| Compound | Space group | Case | Functional | Remark | Result |
|---|---|---|---|---|---|
| the reaction SiH3N(CH3)2* → SiH2N(CH3)2* + H* on Si-terminated Mo3Si(110) precovered with 8.9 Si per nm² | - | 1.35 nm² cell | rev-vdW-DF2 | - | Si-H separation at the saddle point for the dissociating bond 1.76 Å; magnitude of the imaginary vibrational wavenumber at the saddle point, slab kept rigid 113 cm-1; transition-state net Bader charge of the adsorbate -0.46 e; E_ZPE(TS) − E_ZPE(IS) -0.08 eV |
| hydroxylated (0001) surface of hexagonal La2O3 with 10.0 OH groups per nm² | - | reaction O-H* + O-AlMe2* → (O)2AlMe* + CH4 (later ligand exchange; following O-H* + AlMe3 → O-AlMe2* + CH4; the grafted Al is bonded to one O and one OH of the surface), 1.20 nm² cell | ωB97M-V//r²SCAN+rVV10 | not checked against measurements | reaction energy to separated products at the most favourable site found -0.30 eV |
| aminated monoclinic HfO2(001) with surface densities of 3.8 bridging NH2/nm² and 3.8 bridging OH/nm² | - | band of the O-H stretch of hydrogen-bonded OH bonded to two Hf (the higher in wavenumber of 2 such; one mode per cell) at the reacting site after the step N-H* + HfCl4 → N-HfCl3* + HCl, 1.1 nm² cell | r²SCAN+rVV10 | such values missed their lab check in r2SCAN+rVV10; the product may have lower forms | harmonic vibrational frequency 2948 cm-1; harmonic frequency with H replaced by D 2152 cm-1 |
| periclase (magnesia) | - | pair made of a boron-for-magnesium substitution and a gallium-for-magnesium substitution (B_Mg–Ga_Mg), charge +1, spin 1/2, about Cs symmetry, nucleus: Mg with 6 O at 2.04 to 2.12 Å and 1 B at 2.53 Å, 2.53 Å from the atom with the most spin | DD-PBE0 on HSE06 geometries | this charge is never the stable one; the isotropic part lacks core polarization | isotropic HFCC of magnesium-25 -3.29 MHz; anisotropic ²⁵Mg hyperfine coupling constant b (A∥ = a + 2b) -0.15 MHz |
| gaseous Hf(vinyl)(NMe2)3⁻ | - | doublet, anion of: tris(dimethylamido)(vinyl)hafnium | ωB97X-D3(BJ) | the ion is at best metastable | Hirshfeld charge on Hf 0.61 e; Hirshfeld charge of the vinyl ligand -0.64 e; minimum Hirshfeld charge of any NMe2 ligand -0.34 e; most positive Hirshfeld partial charge on a single N(CH3)2 ligand -0.31 e; Hirshfeld spin population on the Hf atom 0.37; net spin population on the vinyl moiety from Hirshfeld partitioning 0.55 |
| Al3O3N with an amorphous structure | - | reaction Al-O + NH3 → Al-NH2 + H-O of one molecule with one Al-O bond, at one 1.77 Å bond picked as typical, with the attacked Al bonded to 3 O and 1 N, and the leaving O to 3 Al at angles of 112° and 114° to the bond | transition-state theory on r²SCAN+rVV10 | not checked against measurements; a learned potential made the glass; other bonds change too; the search is unsure in glasses with a metal; the attacked bond doesn't fully break; a higher saddle may lie on the way; no tunnelling or back reaction | log10 per-bond rate (s⁻¹, equilibrated with 1 bar of gas, 400 °C) -20.3; log10 per-bond rate (s⁻¹, equilibrated with 1 bar of gas, 900 °C) -9.6 |
| step Rh(acac)3* → Rh(CH3C(O)CHC(CH2)O)(acac)2* + H* on the (211) face of rhodium precovered by 4.5 Si atoms per nm² | - | 1.78 nm² cell, acac: acetylacetonate | RPBE//rev-vdW-DF2 | - | apparent activation energy relative to the gas-phase reactant 1.57 eV; transition-state destabilisation relative to the clean surface, both energies referenced to the gas (positive = less stable) 0.23 eV |
| Si3N4/Si(001) stack | - | Si atom (bonded to 4 Si at 2.35 to 2.42 Å; 2.3 Å from the defect's centre; 7.8 Å into the Si from the other interface) at a Si vacancy (charge -1; spin moment 1 μB; 9.3 Å into the Si from the interface) in a stack | HSE06 ΔSCF | atoms' shifts narrowly missed their lab check; one small model of the interface; the mean of any spin-split line; the frozen core made Si's shifts 12% too large in test molecules | Si 2p core-level shift relative to the mean binding energy inside defect-free Si -0.34 eV |
| SiH4* → SiH3* + H* on Br-precovered, Si-terminated NbSi2(10-12) (6.5 Br/nm²) | - | 1.53 nm² cell | RPBE//rev-vdW-DF2 | the surface itself rearranges | reverse reaction barrier with respect to separately adsorbed products 0.74 eV; apparent activation energy relative to the gas-phase reactant 1.21 eV |
| monoclinic ZrO2 | P21/c | Li on Zr's site, charge -2, spin 1/2, about C1 symmetry, nucleus: Zr with 7 O at 2.05 to 2.27 Å, 4.77 Å from the atom with the most spin | HSE06 | this charge is never the stable one | quadrupolar coupling constant of ⁹¹Zr -25.7 MHz; quadrupolar asymmetry parameter η_Q 0.40; net spin within the atom's Voronoi cell 0.001 electrons |
| rhombohedral LaAlO3 | R-3c | In on La's site | r2SCAN | this charge state isn't settled | closest indium–oxygen distance, charge state +2 2.22 Å; In dopant offset from the lattice site at q = +2 0.48 Å; closest indium–oxygen distance, charge state +1 2.25 Å; In dopant offset from the lattice site at q = +1 0.24 Å |
| HfZrO4 (HZO) | Pc | pair made of an aluminum-for-hafnium substitution and an yttrium-for-hafnium substitution (Al_Hf–Y_Hf), polar orthorhombic phase, Hf and Zr in alternate (001) planes, charge -2, atom: Al with 6 O at 1.90 to 2.05 Å, part of the defect | HSE06 ΔSCF on r²SCAN geometries | such values missed their lab check, which had only other elements | ΔE_B(Al 2p) relative to Al_Hf (q = -1) -0.26 eV |
| clean Si(001)-(2×1) surface, ε_xx = ε_yy = −3.0% | - | reaction Sb (second layer) + Si (top layer) → Sb (top layer) + Si (second layer) (direct exchange between the top two layers; the two bonded atoms swap places directly, with no adatom or vacancy to help), 2.22 nm² cell | rev-vdW-DF2//r²SCAN+rVV10 | not checked against measurements; may be too high, as neighbouring dimers tilt alike at a saddle | ΔE‡ (largest minimum-to-saddle-point energy rise) 0.40 eV |
| 6-atom magnesium cluster on the (111) surface of platinum | - | unreacted with the surface | RPBE | the same calculation in r2SCAN+rVV10 missed its lab check; a larger cell may hold a lower, longer shape | total energy difference, heaped or upright configuration minus flat-lying configuration 1.18 eV |
| Rh monomer on Au(111) | - | - | r²SCAN+rVV10 | functionals disagree on its spin | nearest-neighbour distance to Au at the preferred adsorption site 2.59 Å; height h at the preferred adsorption site, above the top atom of the clean surface 1.84 Å; Bader charge at the preferred adsorption site 0.20 e; absolute value of the Hirshfeld-projected spin moment on the adatom, most stable site 1.23 Bohr magnetons; hcp versus fcc hollow energy difference, hcp minus fcc 0.089 eV |
| alpha-AlF3(11-20) | - | reaction Al(CO)* + CO(g) → Al(CO)2* at a top Al atom (originally bonded to 5 F), 1.39 nm² cell | HSE06-D3(BJ)//r²SCAN+rVV10 | not checked against measurements; a state may be metastable | reaction energy of the ligand's uptake 0.20 eV |